DFT results

[r2SCAN+rVV10] HfO2:Lu (Pca2₁, 6.25% cation-site substitution, 1.56% of O sites vacant for charge balance), (001) film at -2% biaxial strain, one quasi-random Hf30Lu2O63 cell, single domain, axis 1 the long one and 3 along the polarization as counted from fluorite: clamped-ion piezoelectric constant e33 = 0.63 C/m², internal-strain part of the piezoelectric stress constant e33 = -1.38 C/m², clamped-ion elastic constant C33 = 466 GPa
[r2SCAN+rVV10] Cd-substituted wurtzite ZnS (50% cation-site substitution), stress-free, one quasi-random Zn24Cd24S48 cell, single domain: clamped-ion piezoelectric constant e33 = -0.69 C/m², internal-strain part of the piezoelectric stress constant e33 = 1.07 C/m², clamped-ion elastic constant C33 = 158 GPa
[r2SCAN+rVV10] wurtzite AlN with Sr on 25% of the cation sites and Sn on 25% of the cation sites, stress-free, one quasi-random Al24Sr12Sn12N48 cell, single domain (remark: the gap is narrow, which makes responses unsure): clamped-ion piezoelectric constant e33 = -0.48 C/m², internal-strain part of the piezoelectric stress constant e33 = 1.81 C/m², clamped-ion elastic constant C33 = 322 GPa
[r2SCAN+rVV10] polar orthorhombic (Pca21) Hf0.5Zr0.5O2 with Ti on 12.5% of the cation sites, (111) film at +2% biaxial strain, one quasi-random Hf14Zr14Ti4O64 cell, single domain, axis 1 the long one and 3 along the polarization as counted from fluorite: clamped-ion piezoelectric constant e33 = 0.58 C/m², internal-strain part of the piezoelectric stress constant e33 = -4.27 C/m², clamped-ion elastic constant C33 = 432 GPa
[r2SCAN+rVV10] wurtzite-structure ZnO with 8.33% cation-site occupancy by scandium and 4.17% charge-compensating metal-site vacancies, stress-free, one quasi-random Zn42Sc4O48 cell, single domain (remark: functionals disagree widely): clamped-ion piezoelectric constant e33 = -0.59 C/m², internal-strain part of the piezoelectric stress constant e33 = 2.45 C/m²